Calculations on Ti6RuSi2 [P-62m, hexagonal] with r2SCAN yield an ωp of 2.78 eV, a root mean square (RMS) electron velocity on the Fermi surface of 2.19 ×10⁵ m/s, a ρλ of 15.5 ×10⁻¹⁶ Ω m², a minimum unscreened plasma frequency of 1.81 eV, a Drude plasma energy (maximum over directions) of 4.08 eV and a ρ × λ (best axis) of 7.98 ×10⁻¹⁶ Ω m².